First-principles data

Task: estimate the PET-OMat-S (machine-learned potential) result for trigonal Co5PtNi4 (P3m1, no. 156).
Answer: frequency of the lowest Γ-point optical mode (negative values denote imaginary frequencies) 38.74 cm-1